Calculated properties

With PBEsol, we obtain for a 2D slab of In₂TeSe (biaxially strained in plane by +1.5%) an energy relative to the unstrained cell of 2.876 meV/atom and a mean in-plane stress, positive in tension of 0.866 N/m. With PBEsol, we obtain for GeSi2O6 (C222) (+3% uniaxial strain along [010], other dimensions held) an energy relative to the unstrained cell of 5.870 meV/atom and a uniaxial stress, positive in tension of 4.475 GPa. Calculations on PtPdCo2Si4 (Pm) (-1% uniaxial strain along [010]) with PBEsol (remark: doubtful: it includes the strain energy of another functional's geometry) yield an energy relative to the unstrained cell of -0.341 meV/atom. Calculations on hexagonal In₂SeS (P-6m2, no. 187) (+1.6% biaxial strain in (0001), no Poisson relaxation) with PBE+D3 yield an energy relative to the unstrained cell of 3.920 meV/atom and a mean in-plane stress, positive in tension of 1.327 GPa. With r2SCAN, we obtain for beta-yttrium disilicate (C2/m, no. 12) (+1% [001] uniaxial strain) an energy relative to the unstrained cell of 0.421 meV/atom and a uniaxial stress, positive in tension of 1.234 GPa. With PET-OMAD-S (machine-learned potential), we obtain for rutile (titanium dioxide) (shear strain of +2.25% between the [100] and [001] directions) an energy relative to the unstrained cell of 1.883 meV/atom and a shear stress of 2.604 GPa. Calculations on Mg3ZnO4 (Cmmm) (-2.4% uniaxial strain along [010]) with PBEsol yield an energy relative to the unstrained cell of 4.242 meV/atom and a uniaxial stress, positive in tension of -6.004 GPa. Calculations on rhombohedral Li₂TaNbO₆ (R-3, no. 148) (+2% biaxial strain in (0001), no Poisson relaxation) with PET-MAD-S 1.6 (machine-learned potential) yield an energy relative to the unstrained cell of 7.909 meV/atom and a mean in-plane stress, positive in tension of 5.755 GPa. Calculations on Ge3Si (P3m1) (+2.4% uniaxial strain along [1-100], other dimensions held) with PBEsol yield an energy relative to the unstrained cell of 5.444 meV/atom and a uniaxial stress, positive in tension of 3.381 GPa. Calculations on orthorhombic In₄PAs₂Sb (Pmm2, no. 25) (+2.4% biaxial strain in (001), no Poisson relaxation) with PBEsol yield an energy relative to the unstrained cell of 11.61 meV/atom and a mean in-plane stress, positive in tension of 2.552 GPa. With PBEsol, we obtain for monoclinic SnTi₂O₆ (C2, no. 5) (+1.5% biaxial strain in (001), no Poisson relaxation) an energy relative to the unstrained cell of 0.553 meV/atom and a mean in-plane stress, positive in tension of 0.334 GPa. Calculations on α-quartz germanium dioxide ((0001) biaxial strain, ε = +3%) with SevenNet-0 (machine-learned potential) yield an energy relative to the unstrained cell of 4.631 meV/atom and a mean in-plane stress, positive in tension of 1.658 GPa. Calculations on cubic perovskite SrNbO₃ (Pm-3m, no. 221) (-1% [110] uniaxial strain) with PBE yield an energy relative to the unstrained cell of 0.727 meV/atom and a uniaxial stress, positive in tension of -1.770 GPa. Calculations on hexagonal Ti₅Ga₄ (P6₃/mcm, no. 193) (+1% [0001] uniaxial strain) with MACE-MPA-0 (machine-learned potential) yield an energy relative to the unstrained cell of 0.933 meV/atom and a uniaxial stress, positive in tension of 1.856 GPa. Calculations on monoclinic BaZrSb₆ (C2/m, no. 12) (+2.4% biaxial strain in (001), no Poisson relaxation) with PBE yield an energy relative to the unstrained cell of 7.391 meV/atom and a mean in-plane stress, positive in tension of 1.467 GPa. With PBE, we obtain for Mg4SnGeSi2N8 (P1) (+0.75% uniaxial strain along [100]) an energy relative to the unstrained cell of 0.420 meV/atom and a uniaxial stress, positive in tension of 1.636 GPa.